[r2SCAN] corundum-type V2O3 [R-3c], C-on-O substitution (C_O), site fraction 1/24: density of states within about 0.4 eV of the Fermi level = 0.456 states/eV per atom, spin polarisation near the Fermi level = 97.51 %, net spin moment of the cell = 30 μB, largest spin moment on one atom = 1.661 μB
[r2SCAN] YSr4Se5 [I4/m], neutral interstitial Sr (Sr_i), 30-atom host supercell: density of states within about 0.4 eV of the Fermi level = 0.327 states/eV per atom
[LDA] In6Ti5 [Immm], neutral vacant Ti site (Va_Ti) (site 3 of 3), 33-atom host supercell: density of states within about 0.4 eV of the Fermi level = 0.946 states/eV per atom
[BLYP] SnSi8C [Cm], neutral vacant Si site (Va_Si) (site 1 of 8), 30-atom host supercell: density of states within about 0.4 eV of the Fermi level = 0.289 states/eV per atom